DFT results

- bare Cu(100) surface, ordered monolayer of the alkyne C20H38 (R-C≡CH → RCC* + ½ H2, R = octadecyl), areal density 4.51 nm⁻², 2-molecule supercell: optB88-vdW on rev-vdW-DF2 geometries (remark: not checked against measurements) reaction energy per molecule relative to the uncoated surface and gas-phase molecules (negative = favorable) -3.02 eV